Calculated properties

[r²SCAN] F-43m SiGe containing 3.7×10²⁰ cm⁻³ of O_Ge defects (1.56% of Ge sites), ordered alloy, periodic array of neutral dopants, at the undoped r2SCAN lattice, site symmetry mm2 (remark: not checked against measurements): dopant lattice expansion coefficient β = (Δa/a)/N = -4.91 Å³, theoretical strain-induced band-gap shift (dopant lattice strain only) = -0.008 eV